[GGA-PBEsol] LiTmSe₂ in R-3m, No. 166: net magnetic moment = 0.45 μB per atom
[r²SCAN] Sm3S4 in I-43d, on the lattice of La3S4: net magnetic moment = 2.29 μB per atom